Relaxed structures from a DFT study of the reaction Ti(NMe2)4 → Ti(NMe2)3* + NMe2* (dissociative adsorption) on bare Cu(110)

They can include metastable forms and reference structures, such as a clean host or a free molecule. Learned potentials proposed many of the starting structures, and made any amorphous part.

A slab (C8Cu72H24N4Ti), relaxed in r2SCAN+rVV10 with the first 24 atoms held:
109
Lattice="10.07 0 0 0 10.6809 0 0 0 25" pbc="T T F"
Cu 1.259 1.78 6
Cu 3.776 1.78 6
Cu 6.294 1.78 6
Cu 8.811 1.78 6
Cu 1.259 5.34 6
Cu 3.776 5.34 6
Cu 6.294 5.34 6
Cu 8.811 5.34 6
Cu 1.259 8.901 6
Cu 3.776 8.901 6
Cu 6.294 8.901 6
Cu 8.811 8.901 6
Cu 0 0 7.259
Cu 2.518 0 7.259
Cu 5.035 0 7.259
Cu 7.552 0 7.259
Cu 0 3.56 7.259
Cu 2.518 3.56 7.259
Cu 5.035 3.56 7.259
Cu 7.552 3.56 7.259
Cu 0 7.121 7.259
Cu 2.518 7.121 7.259
Cu 5.035 7.121 7.259
Cu 7.552 7.121 7.259
Cu 1.266 1.78 8.521
Cu 3.776 1.766 8.528
Cu 6.289 1.781 8.508
Cu 8.809 1.789 8.512
Cu 1.264 5.332 8.513
Cu 3.782 5.341 8.519
Cu 6.284 5.346 8.526
Cu 8.811 5.332 8.513
Cu 1.264 8.908 8.501
Cu 3.78 8.915 8.521
Cu 6.287 8.896 8.509
Cu 8.811 8.897 8.507
Cu 0.001 0.012 9.74
Cu 7.551 0.005 9.736
Cu 0.001 7.102 9.737
Cu 2.525 7.123 9.735
Cu 7.551 7.104 9.747
Cu 2.514 0.008 9.831
Cu 5.043 0.002 9.819
Cu 2.527 3.547 9.763
Cu 0.007 3.556 9.754
Cu 5.029 3.553 9.762
Cu 7.542 3.575 9.754
Cu 5.028 7.128 9.83
Cu 1.236 8.899 11.009
Cu 6.314 8.883 11.038
Cu 8.818 8.878 11.037
Cu 3.776 1.731 11.122
Cu 1.283 1.773 11.099
Cu 6.297 1.789 11.052
Cu 8.823 1.827 11.057
Cu 1.256 5.317 11.057
Cu 8.803 5.319 11.065
Cu 3.778 5.356 11.069
Cu 6.264 5.373 11.108
Cu 3.777 8.93 11.078
Cu 7.618 0.019 12.118
Cu 10.062 0.018 12.144
Cu 2.459 7.137 12.127
Cu 0.008 3.563 12.227
Cu 2.529 3.563 12.207
Cu 5.027 3.568 12.19
Cu 7.541 3.575 12.211
Cu 7.565 7.112 12.188
Cu 10.049 7.087 12.176
Cu 5.108 10.632 12.321
Cu 4.989 7.231 12.376
Cu 2.507 10.58 12.385
H 1.118 8.344 14.133
H 7.102 9.278 14.128
H 0.128 9.793 14.185
N 5.551 0.023 14.323
H 7.65 0.281 14.254
H 4.549 1.885 14.26
H 3.751 5.418 14.297
H 2.56 6.712 14.297
H 6.29 1.993 14.412
N 4.595 7.365 14.378
N 2.211 10.151 14.375
Ti 4.08 9.362 14.52
C 1.032 9.322 14.618
C 6.904 10.231 14.623
C 5.412 1.424 14.743
C 3.532 6.409 14.719
H 1.09 1.213 14.776
H 2.826 1.426 14.925
H 6.034 5.91 14.903
H 6.653 7.555 14.881
C 2.016 0.727 15.112
C 5.784 6.952 15.14
H 0.846 9.195 15.692
H 7.088 10.115 15.699
H 5.315 1.525 15.83
H 3.423 6.305 15.806
H 1.95 0.537 16.191
H 5.601 7.04 16.22
H 2.49 8.133 16.441
N 4.161 9.432 16.458
H 5.773 10.676 17
C 3.142 8.657 17.139
C 4.983 10.084 17.448
H 3.59 7.898 17.8
H 2.505 9.296 17.769
H 4.383 0.072 18.085
H 5.454 9.348 18.118

A slab (C8Cu72H24N4Ti), relaxed in r2SCAN+rVV10 with the first 24 atoms held:
109
Lattice="10.07 0 0 0 10.6809 0 0 0 25" pbc="T T F"
Cu 1.259 1.78 6
Cu 3.776 1.78 6
Cu 6.294 1.78 6
Cu 8.811 1.78 6
Cu 1.259 5.34 6
Cu 3.776 5.34 6
Cu 6.294 5.34 6
Cu 8.811 5.34 6
Cu 1.259 8.901 6
Cu 3.776 8.901 6
Cu 6.294 8.901 6
Cu 8.811 8.901 6
Cu 0 0 7.259
Cu 2.518 0 7.259
Cu 5.035 0 7.259
Cu 7.552 0 7.259
Cu 0 3.56 7.259
Cu 2.518 3.56 7.259
Cu 5.035 3.56 7.259
Cu 7.552 3.56 7.259
Cu 0 7.121 7.259
Cu 2.518 7.121 7.259
Cu 5.035 7.121 7.259
Cu 7.552 7.121 7.259
Cu 1.266 1.779 8.522
Cu 3.777 1.765 8.531
Cu 6.288 1.782 8.508
Cu 8.81 1.79 8.509
Cu 1.265 5.331 8.512
Cu 3.781 5.34 8.52
Cu 6.283 5.345 8.525
Cu 8.811 5.332 8.513
Cu 1.265 8.908 8.5
Cu 3.78 8.916 8.523
Cu 6.286 8.896 8.51
Cu 8.811 8.897 8.504
Cu 0.001 0.012 9.738
Cu 7.551 0.006 9.732
Cu 0.001 7.102 9.734
Cu 2.525 7.122 9.735
Cu 7.548 7.104 9.746
Cu 2.515 0.01 9.835
Cu 5.044 0.005 9.824
Cu 2.527 3.546 9.765
Cu 0.008 3.556 9.753
Cu 5.028 3.553 9.764
Cu 7.542 3.575 9.753
Cu 5.026 7.127 9.83
Cu 1.242 8.899 11.008
Cu 6.305 8.884 11.044
Cu 8.818 8.875 11.028
Cu 3.776 1.737 11.129
Cu 1.288 1.774 11.105
Cu 6.297 1.796 11.052
Cu 8.824 1.828 11.052
Cu 1.255 5.314 11.055
Cu 8.8 5.318 11.063
Cu 3.777 5.35 11.074
Cu 6.263 5.369 11.105
Cu 3.777 8.93 11.08
Cu 7.617 0.014 12.105
Cu 10.067 0.019 12.132
Cu 2.456 7.127 12.127
Cu 0.008 3.564 12.227
Cu 2.529 3.568 12.216
Cu 5.028 3.567 12.202
Cu 7.541 3.574 12.212
Cu 7.561 7.114 12.183
Cu 10.046 7.083 12.17
Cu 5.105 10.656 12.327
Cu 4.971 7.21 12.369
Cu 2.529 10.578 12.4
H 7.643 0.331 14.042
H 1.038 8.403 13.989
H 0.108 9.892 14.106
H 7.15 9.304 14.24
N 5.563 0.034 14.334
H 4.495 1.861 14.438
H 2.511 6.97 14.361
N 4.598 7.413 14.359
N 2.19 10.135 14.421
H 6.234 2.024 14.506
H 3.557 5.571 14.532
C 0.97 9.345 14.541
H 1.144 1.278 14.626
Ti 4.07 9.387 14.551
C 6.948 10.321 14.576
C 5.395 1.401 14.843
H 5.949 5.869 14.845
C 3.449 6.624 14.822
H 6.671 7.47 14.817
C 1.955 0.727 15.12
H 2.835 1.363 15.099
C 5.769 6.921 15.094
H 0.706 9.142 15.588
H 7.229 10.427 15.632
H 5.361 1.409 15.941
H 3.345 6.689 15.915
H 1.676 0.549 16.165
H 5.613 7.004 16.178
N 4.101 9.363 16.504
H 6.202 9.329 16.733
H 2.04 9.054 16.821
C 5.295 9.444 17.32
C 2.961 9.193 17.378
H 5.357 10.4 17.863
H 3.092 8.312 18.026
H 2.829 10.059 18.045
H 5.302 8.649 18.079

A slab (C8Cu72H24N4Ti), relaxed in r2SCAN+rVV10 with the first 24 atoms held:
109
Lattice="10.07 0 0 0 10.6809 0 0 0 25" pbc="T T F"
Cu 1.259 1.78 6
Cu 3.776 1.78 6
Cu 6.294 1.78 6
Cu 8.811 1.78 6
Cu 1.259 5.34 6
Cu 3.776 5.34 6
Cu 6.294 5.34 6
Cu 8.811 5.34 6
Cu 1.259 8.901 6
Cu 3.776 8.901 6
Cu 6.294 8.901 6
Cu 8.811 8.901 6
Cu 0 0 7.259
Cu 2.518 0 7.259
Cu 5.035 0 7.259
Cu 7.552 0 7.259
Cu 0 3.56 7.259
Cu 2.518 3.56 7.259
Cu 5.035 3.56 7.259
Cu 7.552 3.56 7.259
Cu 0 7.121 7.259
Cu 2.518 7.121 7.259
Cu 5.035 7.121 7.259
Cu 7.552 7.121 7.259
Cu 1.259 1.766 8.528
Cu 3.771 1.781 8.509
Cu 6.292 1.789 8.513
Cu 8.818 1.78 8.521
Cu 1.264 5.341 8.518
Cu 3.766 5.346 8.526
Cu 6.293 5.332 8.513
Cu 8.817 5.332 8.512
Cu 1.262 8.915 8.52
Cu 3.769 8.896 8.509
Cu 6.293 8.898 8.507
Cu 8.816 8.909 8.501
Cu 5.034 0.005 9.736
Cu 7.553 0.012 9.742
Cu 0.006 7.123 9.734
Cu 5.034 7.104 9.748
Cu 7.553 7.103 9.737
Cu 2.526 0.002 9.82
Cu 10.066 0.008 9.831
Cu 0.01 3.547 9.762
Cu 2.512 3.553 9.762
Cu 5.024 3.575 9.755
Cu 7.559 3.556 9.754
Cu 2.51 7.129 9.83
Cu 3.796 8.882 11.039
Cu 6.301 8.878 11.037
Cu 8.788 8.9 11.009
Cu 1.259 1.731 11.122
Cu 3.779 1.789 11.054
Cu 6.305 1.826 11.059
Cu 8.835 1.773 11.099
Cu 6.285 5.32 11.065
Cu 8.808 5.317 11.056
Cu 1.26 5.356 11.067
Cu 3.746 5.374 11.108
Cu 1.257 8.93 11.076
Cu 5.101 0.018 12.118
Cu 7.545 0.018 12.146
Cu 10.01 7.137 12.126
Cu 0.011 3.563 12.205
Cu 2.508 3.569 12.19
Cu 5.023 3.577 12.211
Cu 7.56 3.564 12.227
Cu 5.046 7.112 12.189
Cu 7.531 7.088 12.176
Cu 2.592 10.629 12.32
Cu 2.469 7.232 12.377
Cu 10.062 10.585 12.385
H 8.668 8.36 14.132
H 4.584 9.264 14.128
H 7.683 9.814 14.18
N 3.04 0.016 14.321
H 5.141 0.265 14.251
H 2.043 1.88 14.263
H 1.207 5.423 14.291
H 0.024 6.724 14.301
H 3.785 1.984 14.396
N 2.064 7.364 14.379
N 9.766 10.164 14.376
Ti 1.561 9.363 14.519
C 8.584 9.339 14.616
C 4.391 10.219 14.622
C 2.909 1.418 14.739
C 0.995 6.412 14.717
H 8.649 1.227 14.779
H 0.315 1.438 14.929
H 3.495 5.902 14.907
H 4.122 7.544 14.884
C 9.574 0.739 15.114
C 3.25 6.945 15.142
H 8.396 9.213 15.69
H 4.575 10.105 15.698
H 2.823 1.523 15.826
H 0.887 6.304 15.804
H 9.508 0.547 16.193
H 3.067 7.035 16.223
H 10.04 8.141 16.436
N 1.645 9.435 16.457
H 3.26 10.674 17.001
C 0.622 8.664 17.136
C 2.464 10.088 17.447
H 1.066 7.905 17.799
H 10.054 9.306 17.763
H 1.865 0.083 18.078
H 2.928 9.353 18.123

A slab (C8Cu72H24N4Ti), relaxed in r2SCAN+rVV10 with the first 24 atoms held:
109
Lattice="10.07 0 0 0 10.6809 0 0 0 25" pbc="T T F"
Cu 1.259 1.78 6
Cu 3.776 1.78 6
Cu 6.294 1.78 6
Cu 8.811 1.78 6
Cu 1.259 5.34 6
Cu 3.776 5.34 6
Cu 6.294 5.34 6
Cu 8.811 5.34 6
Cu 1.259 8.901 6
Cu 3.776 8.901 6
Cu 6.294 8.901 6
Cu 8.811 8.901 6
Cu 0 0 7.259
Cu 2.518 0 7.259
Cu 5.035 0 7.259
Cu 7.552 0 7.259
Cu 0 3.56 7.259
Cu 2.518 3.56 7.259
Cu 5.035 3.56 7.259
Cu 7.552 3.56 7.259
Cu 0 7.121 7.259
Cu 2.518 7.121 7.259
Cu 5.035 7.121 7.259
Cu 7.552 7.121 7.259
Cu 1.264 1.781 8.508
Cu 3.776 1.765 8.528
Cu 6.287 1.78 8.521
Cu 8.813 1.789 8.512
Cu 1.269 5.346 8.526
Cu 3.771 5.341 8.518
Cu 6.288 5.332 8.513
Cu 8.812 5.332 8.513
Cu 1.266 8.896 8.509
Cu 3.773 8.915 8.521
Cu 6.289 8.908 8.501
Cu 8.812 8.897 8.507
Cu 0.001 0.005 9.736
Cu 7.552 0.012 9.741
Cu 0.002 7.105 9.748
Cu 5.028 7.123 9.736
Cu 7.552 7.102 9.737
Cu 2.51 0.002 9.82
Cu 5.039 0.007 9.832
Cu 5.026 3.548 9.763
Cu 0.011 3.575 9.754
Cu 2.524 3.553 9.762
Cu 7.546 3.556 9.754
Cu 2.525 7.128 9.83
Cu 1.239 8.884 11.039
Cu 6.316 8.899 11.009
Cu 8.804 8.878 11.037
Cu 3.778 1.731 11.122
Cu 1.256 1.789 11.051
Cu 6.27 1.773 11.1
Cu 8.8 1.826 11.056
Cu 6.297 5.317 11.058
Cu 8.821 5.319 11.065
Cu 1.288 5.373 11.108
Cu 3.774 5.356 11.069
Cu 3.776 8.929 11.078
Cu 7.561 0.018 12.144
Cu 10.005 0.019 12.118
Cu 5.094 7.136 12.129
Cu 0.012 3.575 12.211
Cu 2.527 3.567 12.19
Cu 5.025 3.563 12.207
Cu 7.546 3.562 12.227
Cu 7.573 7.087 12.176
Cu 10.058 7.113 12.188
Cu 2.446 10.634 12.321
Cu 2.563 7.23 12.375
Cu 5.045 10.581 12.387
H 6.438 8.341 14.122
H 0.457 9.282 14.136
H 9.977 0.286 14.241
H 7.429 9.79 14.179
N 2.006 0.031 14.323
H 3.013 1.889 14.268
H 3.789 5.419 14.311
H 4.985 6.708 14.286
H 1.27 2.002 14.4
N 2.954 7.369 14.378
N 5.346 10.147 14.376
Ti 3.474 9.365 14.519
C 6.526 9.317 14.611
C 0.652 10.24 14.622
C 2.144 1.432 14.742
C 4.016 6.412 14.72
H 6.46 1.215 14.771
H 4.725 1.414 14.95
H 1.518 5.915 14.912
H 0.895 7.556 14.878
C 5.544 0.719 15.117
C 1.766 6.958 15.142
H 6.714 9.184 15.684
H 0.463 10.137 15.698
H 2.229 1.534 15.83
H 4.135 6.319 15.806
H 5.627 0.522 16.194
H 1.947 7.054 16.222
H 5.068 8.139 16.44
N 3.395 9.436 16.457
H 1.78 10.676 16.999
C 4.417 8.665 17.138
C 2.577 10.092 17.447
H 3.972 7.908 17.803
H 5.055 9.307 17.764
H 3.176 0.088 18.076
H 2.113 9.358 18.125

A slab (C8Cu72H24N4Ti), relaxed in r2SCAN+rVV10 with the first 24 atoms held:
109
Lattice="10.07 0 0 0 10.6809 0 0 0 25" pbc="T T F"
Cu 1.259 1.78 6
Cu 3.776 1.78 6
Cu 6.294 1.78 6
Cu 8.811 1.78 6
Cu 1.259 5.34 6
Cu 3.776 5.34 6
Cu 6.294 5.34 6
Cu 8.811 5.34 6
Cu 1.259 8.901 6
Cu 3.776 8.901 6
Cu 6.294 8.901 6
Cu 8.811 8.901 6
Cu 0 0 7.259
Cu 2.518 0 7.259
Cu 5.035 0 7.259
Cu 7.552 0 7.259
Cu 0 3.56 7.259
Cu 2.518 3.56 7.259
Cu 5.035 3.56 7.259
Cu 7.552 3.56 7.259
Cu 0 7.121 7.259
Cu 2.518 7.121 7.259
Cu 5.035 7.121 7.259
Cu 7.552 7.121 7.259
Cu 1.259 1.754 8.53
Cu 3.767 1.763 8.504
Cu 6.293 1.776 8.495
Cu 8.821 1.77 8.516
Cu 3.769 5.346 8.517
Cu 6.293 5.344 8.509
Cu 8.82 5.346 8.504
Cu 1.257 5.351 8.518
Cu 3.768 8.911 8.522
Cu 6.295 8.904 8.502
Cu 8.822 8.907 8.518
Cu 1.255 8.913 8.558
Cu 7.557 0.003 9.743
Cu 0.01 3.548 9.75
Cu 2.506 3.556 9.747
Cu 5.026 3.562 9.733
Cu 7.555 3.556 9.729
Cu 5.031 7.124 9.746
Cu 7.557 7.125 9.743
Cu 5.038 0.003 9.773
Cu 0.003 7.14 9.814
Cu 2.507 7.134 9.764
Cu 0.006 10.671 9.846
Cu 2.513 10.661 9.851
Cu 3.766 1.798 11.008
Cu 6.303 1.818 11.018
Cu 6.274 5.316 11.04
Cu 8.791 5.311 11.023
Cu 1.285 1.742 11.114
Cu 8.833 1.793 11.06
Cu 1.246 5.347 11.055
Cu 3.748 5.346 11.059
Cu 3.786 8.899 11.058
Cu 6.279 8.918 11.055
Cu 8.81 8.905 11.08
Cu 1.255 8.926 11.232
Cu 7.551 0.038 12.136
Cu 7.473 7.09 12.132
Cu 5.094 0.081 12.229
Cu 0 3.557 12.197
Cu 2.5 3.58 12.185
Cu 5.026 3.58 12.181
Cu 7.552 3.558 12.198
Cu 2.493 7.138 12.227
Cu 4.999 7.099 12.177
Cu 9.987 7.037 12.284
Cu 0.011 0.046 12.367
Cu 2.635 10.615 12.458
N 4.058 0.269 13.876
H 3.703 2.351 13.927
Ti 0.821 8.676 14.048
H 7.794 8.207 14.151
N 9.621 7.135 14.286
H 4.548 8.956 14.319
H 7.846 10.17 14.298
N 9.948 10.43 14.404
H 7.623 6.469 14.488
H 3.48 6.848 14.524
C 4.107 1.552 14.563
H 9.427 5.068 14.647
H 1.022 5.65 14.591
H 0.714 1.672 14.727
C 8.234 7.363 14.69
H 8.377 1.105 14.784
H 5.136 1.829 14.838
C 4.525 9.931 14.807
C 8.597 0.034 14.881
H 1.847 0.336 14.914
C 0.017 5.903 14.925
C 0.814 0.644 15.101
H 5.54 10.163 15.169
N 2.041 8.107 15.384
H 3.514 1.532 15.493
C 3.102 7.14 15.511
H 3.872 9.866 15.691
H 8.16 7.569 15.77
H 8.478 10.435 15.94
H 0.007 6.001 16.02
H 2.751 6.232 16.022
H 3.942 7.543 16.094
H 0.626 0.643 16.183
H 0.599 9.087 16.583
C 1.531 8.516 16.681
H 2.247 9.152 17.221
H 1.311 7.643 17.311

A slab (C8Cu72H24N4Ti), relaxed in r2SCAN+rVV10 with the first 24 atoms held:
109
Lattice="10.07 0 0 0 10.6809 0 0 0 25" pbc="T T F"
Cu 1.259 1.78 6
Cu 3.776 1.78 6
Cu 6.294 1.78 6
Cu 8.811 1.78 6
Cu 1.259 5.34 6
Cu 3.776 5.34 6
Cu 6.294 5.34 6
Cu 8.811 5.34 6
Cu 1.259 8.901 6
Cu 3.776 8.901 6
Cu 6.294 8.901 6
Cu 8.811 8.901 6
Cu 0 0 7.259
Cu 2.518 0 7.259
Cu 5.035 0 7.259
Cu 7.552 0 7.259
Cu 0 3.56 7.259
Cu 2.518 3.56 7.259
Cu 5.035 3.56 7.259
Cu 7.552 3.56 7.259
Cu 0 7.121 7.259
Cu 2.518 7.121 7.259
Cu 5.035 7.121 7.259
Cu 7.552 7.121 7.259
Cu 1.26 1.764 8.503
Cu 3.773 1.777 8.509
Cu 6.3 1.776 8.52
Cu 8.808 1.763 8.517
Cu 1.257 5.346 8.514
Cu 3.78 5.346 8.515
Cu 6.292 5.343 8.514
Cu 8.81 5.338 8.519
Cu 1.262 8.914 8.516
Cu 3.782 8.903 8.534
Cu 6.289 8.906 8.525
Cu 8.808 8.917 8.505
Cu 5.034 0.013 9.736
Cu 10.062 3.544 9.743
Cu 2.516 3.569 9.741
Cu 7.548 7.134 9.738
Cu 10.067 7.127 9.745
Cu 0 0.004 9.81
Cu 7.555 3.544 9.755
Cu 5.042 3.552 9.752
Cu 2.525 7.128 9.757
Cu 5.032 7.127 9.82
Cu 2.53 10.679 9.816
Cu 7.543 10.678 9.824
Cu 1.259 1.802 11.011
Cu 3.763 1.805 11.048
Cu 1.257 5.324 11.047
Cu 8.836 8.923 11.047
Cu 8.798 1.739 11.101
Cu 6.302 1.763 11.09
Cu 3.795 5.344 11.062
Cu 6.296 5.328 11.051
Cu 8.811 5.324 11.05
Cu 1.266 8.903 11.061
Cu 3.755 8.901 11.127
Cu 6.271 8.9 11.083
Cu 7.59 7.106 12.131
Cu 4.96 0.03 12.163
Cu 2.531 3.59 12.189
Cu 5.041 3.554 12.205
Cu 7.553 3.56 12.204
Cu 10.059 3.571 12.182
Cu 0.009 7.097 12.174
Cu 2.489 7.082 12.179
Cu 0.024 0.003 12.324
Cu 5.067 7.096 12.325
Cu 2.514 0.059 12.363
Cu 7.529 10.603 12.354
N 1.217 0.285 13.879
H 0.584 2.305 13.935
Ti 5.677 9.281 14.064
H 7.908 7.957 14.23
H 9.326 8.959 14.336
N 7.49 10.022 14.318
N 5.141 7.327 14.35
H 1.34 8.946 14.425
C 1.194 1.599 14.519
H 6.955 6.226 14.51
H 3.141 7.993 14.495
H 4.386 1.413 14.626
H 2.188 2.052 14.624
H 3.343 6.231 14.599
H 5.495 5.283 14.749
C 8.299 8.873 14.701
H 7.198 1.36 14.803
C 5.954 6.262 14.944
C 3.778 7.198 14.886
C 1.439 9.932 14.885
H 8.861 0.793 14.977
C 7.812 0.517 15.119
H 2.439 9.995 15.333
H 0.75 1.539 15.524
N 4.871 10.249 15.487
C 4.504 0.961 15.613
H 0.701 10.004 15.7
H 8.305 8.728 15.791
H 6.035 6.39 16.034
H 3.772 7.258 15.983
H 7.639 0.326 16.188
H 3.559 1.067 16.162
H 5.267 1.525 16.17
H 5.422 8.613 16.709
C 5.002 9.621 16.789
H 4.028 9.536 17.293
H 5.663 10.205 17.446

A slab (C8Cu72H24N4Ti), relaxed in r2SCAN+rVV10 with the first 24 atoms held:
109
Lattice="10.07 0 0 0 10.6809 0 0 0 25" pbc="T T F"
Cu 1.259 1.78 6
Cu 3.776 1.78 6
Cu 6.294 1.78 6
Cu 8.811 1.78 6
Cu 1.259 5.34 6
Cu 3.776 5.34 6
Cu 6.294 5.34 6
Cu 8.811 5.34 6
Cu 1.259 8.901 6
Cu 3.776 8.901 6
Cu 6.294 8.901 6
Cu 8.811 8.901 6
Cu 0 0 7.259
Cu 2.518 0 7.259
Cu 5.035 0 7.259
Cu 7.552 0 7.259
Cu 0 3.56 7.259
Cu 2.518 3.56 7.259
Cu 5.035 3.56 7.259
Cu 7.552 3.56 7.259
Cu 0 7.121 7.259
Cu 2.518 7.121 7.259
Cu 5.035 7.121 7.259
Cu 7.552 7.121 7.259
Cu 1.264 1.774 8.525
Cu 3.77 1.778 8.534
Cu 6.291 1.767 8.515
Cu 8.814 1.764 8.505
Cu 1.261 5.338 8.514
Cu 3.773 5.336 8.515
Cu 6.295 5.335 8.514
Cu 8.812 5.343 8.518
Cu 1.253 8.906 8.521
Cu 3.779 8.904 8.509
Cu 6.293 8.917 8.503
Cu 8.815 8.919 8.517
Cu 0.005 3.547 9.736
Cu 7.555 3.553 9.744
Cu 5.036 7.112 9.741
Cu 7.56 7.138 9.743
Cu 2.519 10.669 9.739
Cu 0.01 0.003 9.826
Cu 5.023 0.002 9.815
Cu 2.521 3.554 9.818
Cu 5.027 3.553 9.757
Cu 2.511 7.131 9.753
Cu 10.067 7.138 9.753
Cu 7.553 10.677 9.811
Cu 8.786 1.758 11.048
Cu 1.258 5.353 11.047
Cu 6.295 5.356 11.046
Cu 8.811 5.355 11.046
Cu 6.294 8.878 11.011
Cu 1.281 1.781 11.082
Cu 3.797 1.781 11.127
Cu 6.287 1.777 11.06
Cu 3.758 5.337 11.062
Cu 1.251 8.92 11.093
Cu 3.789 8.877 11.051
Cu 8.825 8.942 11.101
Cu 10.032 3.577 12.128
Cu 5.064 3.597 12.18
Cu 7.544 3.584 12.174
Cu 0.001 7.117 12.197
Cu 2.512 7.126 12.205
Cu 5.023 7.091 12.189
Cu 7.566 7.108 12.179
Cu 2.592 10.656 12.169
Cu 2.484 3.585 12.321
Cu 7.529 10.676 12.327
Cu 0.022 0.081 12.36
Cu 5.038 10.623 12.361
H 6.882 8.364 13.914
N 6.331 10.405 13.878
Ti 1.866 1.415 14.066
H 9.708 2.749 14.227
N 0.048 0.683 14.32
H 8.286 1.754 14.336
N 2.407 3.366 14.349
H 6.205 1.747 14.415
H 4.407 2.701 14.489
H 0.595 4.471 14.504
C 6.34 9.097 14.528
H 4.205 4.464 14.585
C 9.313 1.836 14.7
H 2.056 5.413 14.736
H 5.336 8.689 14.698
H 3.104 9.288 14.655
H 0.338 9.35 14.828
C 6.106 0.762 14.878
C 3.772 3.497 14.878
C 1.596 4.436 14.937
H 8.747 9.922 14.998
C 9.795 10.198 15.135
H 5.105 0.7 15.324
N 2.658 0.466 15.51
H 6.848 9.145 15.504
C 3.007 9.749 15.64
H 6.841 0.694 15.697
H 9.308 1.983 15.79
H 3.783 3.443 15.976
H 1.517 4.315 16.028
H 2.246 9.2 16.214
H 3.96 9.635 16.174
H 9.971 10.402 16.201
H 2.141 2.114 16.727
C 2.546 1.101 16.81
H 3.525 1.172 17.307
H 1.88 0.531 17.473

A slab (C8Cu72H24N4Ti), relaxed in r2SCAN+rVV10 with the first 24 atoms held:
109
Lattice="10.07 0 0 0 10.6809 0 0 0 25" pbc="T T F"
Cu 1.259 1.78 6
Cu 3.776 1.78 6
Cu 6.294 1.78 6
Cu 8.811 1.78 6
Cu 1.259 5.34 6
Cu 3.776 5.34 6
Cu 6.294 5.34 6
Cu 8.811 5.34 6
Cu 1.259 8.901 6
Cu 3.776 8.901 6
Cu 6.294 8.901 6
Cu 8.811 8.901 6
Cu 0 0 7.259
Cu 2.518 0 7.259
Cu 5.035 0 7.259
Cu 7.552 0 7.259
Cu 0 3.56 7.259
Cu 2.518 3.56 7.259
Cu 5.035 3.56 7.259
Cu 7.552 3.56 7.259
Cu 0 7.121 7.259
Cu 2.518 7.121 7.259
Cu 5.035 7.121 7.259
Cu 7.552 7.121 7.259
Cu 1.258 1.78 8.506
Cu 3.78 1.772 8.506
Cu 6.295 1.78 8.514
Cu 8.806 1.785 8.512
Cu 1.258 5.341 8.513
Cu 3.784 5.34 8.52
Cu 8.8 5.341 8.522
Cu 1.258 8.901 8.507
Cu 3.78 8.909 8.507
Cu 6.295 8.901 8.514
Cu 8.806 8.896 8.512
Cu 6.301 5.34 8.55
Cu 0.005 0 9.74
Cu 2.518 3.558 9.743
Cu 10.062 3.56 9.749
Cu 2.518 7.123 9.743
Cu 10.062 7.121 9.75
Cu 2.516 0 9.779
Cu 5.035 0 9.807
Cu 7.549 0 9.751
Cu 5.045 3.56 9.753
Cu 7.549 3.556 9.823
Cu 5.045 7.121 9.753
Cu 7.548 7.125 9.823
Cu 3.781 1.777 11.024
Cu 8.814 1.759 11.044
Cu 3.781 8.904 11.025
Cu 8.814 8.922 11.044
Cu 1.268 1.746 11.051
Cu 6.274 1.752 11.072
Cu 1.259 5.34 11.062
Cu 3.772 5.34 11.056
Cu 8.809 5.341 11.098
Cu 1.268 8.934 11.051
Cu 6.274 8.929 11.072
Cu 6.32 5.34 11.167
Cu 7.543 0 12.205
Cu 10.054 0 12.206
Cu 0.045 3.525 12.156
Cu 2.522 3.544 12.169
Cu 5.022 3.573 12.187
Cu 2.522 7.137 12.169
Cu 5.022 7.108 12.187
Cu 0.045 7.156 12.156
Cu 2.493 0 12.303
Cu 7.575 3.468 12.308
Cu 7.575 7.213 12.308
Cu 5.014 0.001 12.385
N 3.686 0 13.869
Ti 6.626 5.341 13.911
H 3.667 2.092 14.117
H 3.268 5.345 14.076
H 3.67 8.588 14.116
N 7.678 3.669 14.337
H 9.691 4.337 14.299
H 9.691 6.341 14.298
N 7.679 7.013 14.336
C 3.556 1.181 14.714
H 7.319 1.614 14.688
H 5.875 2.629 14.693
H 9.476 2.63 14.722
H 9.479 8.049 14.722
H 5.879 8.057 14.691
H 7.326 9.069 14.691
C 3.556 9.499 14.714
C 9.05 3.635 14.842
C 9.051 7.044 14.842
C 6.922 2.594 14.989
N 5.115 5.343 15.049
C 6.925 8.089 14.989
C 3.674 5.344 15.089
H 2.57 1.217 15.205
H 2.571 9.462 15.203
H 4.32 1.185 15.508
H 4.32 9.495 15.508
H 3.294 4.454 15.616
H 3.295 6.232 15.618
H 9.086 3.891 15.913
H 9.088 6.788 15.912
H 6.994 2.675 16.083
H 6.995 8.006 16.083
C 5.68 5.342 16.392
H 6.78 5.341 16.365
H 5.369 4.451 16.954
H 5.37 6.232 16.955
